Simulation summary

Q: What does HSE06+D3(BJ)//r²SCAN+rVV10 give for a 2-atom cobalt cluster on the α-cristobalite SiO₂(101) surface functionalized with 4.9 NH₂ groups per nm² (unreacted on the surface) (remark: the same calculation in r2SCAN+rVV10 missed its lab check; may include a change of the surface itself; rests on an intact structure that is metastable against reacting with the surface; the surface is metastable, as it has a lower form)?
A: The total energy difference, heaped or upright configuration minus flat-lying configuration is 0.11 eV.